Calculated properties

Task: estimate the r2SCAN+rVV10 result for Sn₄Cs₃Cl₁₂ (space group #229).
Answer: net magnetization 0.00 μB per atom

Task: estimate the DFT (r2SCAN) result for Fe₈Hf₃Y (space group #160).
Answer: atomic volume 15.0 Å³ per atom

Task: estimate the r2SCAN+U result for Ti₄MgO₈ (space group #216).
Answer: calculated direct gap Eg^dir 0.79 eV

Q: What does hybrid DFT (HSE06) give for C₁₀H₁₂Cl₄CoN₂ (space group #2)?
A: The calculated direct gap Eg^dir is 3.68 eV.

Q: What does DFT (r2SCAN) give for Ga₂MnSe₂S₂ (space group #1)?
A: The atomic volume is 23.5 Å³ per atom.

Task: estimate the DFT (r2SCAN) result for YMg3Cu (space group Cmmm).
Answer: C44 47.5 GPa, C55 55.1 GPa and C66 21.8 GPa

Task: estimate the DFT (r2SCAN) result for PdBaAs₂ (space group #63).
Answer: ρλ along the worst axis 67.6 ×10⁻¹⁶ Ω m²

Q: What does DFT (r2SCAN) give for the 121Sb Mössbauer effect in Mg₅Y₆Sb (space group #65)?
A: The Sb isomer shift relative to InSb is 1.26 mm/s, the nuclear quadrupole coupling constant of antimony is -1.21 mm/s, the principal component of the electric field gradient at the antimony site is 2.77 ×10²¹ V/m² and the Sb quadrupolar asymmetry parameter ηQ is 0.40.

Task: estimate the r2SCAN+rVV10 result for Np₃CrK₃S₈ (space group #166).
Answer: size of the spin moment per chromium atom with spin-orbit interaction included 2.99 μB, size of the spin moment per neptunium atom with spin-orbit interaction included 3.24 μB and net spin moment with SOC 13.60 μB per formula unit

Q: What does DFT (r2SCAN) give for ZnZr₂Si (space group #11)?
A: The bulk elastic modulus is 131 GPa.

Task: estimate the DFT (r2SCAN) result for Pu2Pt3Si5 (space group Ibam).
Answer: DOS at the Fermi level (SOC included) 0.45 per eV per atom

Q: What does r2SCAN+U give for Co₂PO₄Cl (space group #15)?
A: The electron density-of-states effective mass is 16 m0, the Nc at room temperature is 1.7e+21 per cm³, the energy of the next same-spin conduction band above the lowest conduction band is 0.00 eV, the exchange splitting between the conduction band minima of the two spin channels is 0.06 eV, the effective mass of a hole (m*h) is 5.3 m0 and the density-of-states mass md* for holes is 3.2 m0.